Simulation summary

1. B1 Bi1 F4 Zn2 [I-4, tetragonal]: HSE06 calculated minimum direct band gap 2.32 eV, crystal density 4.16 g/cc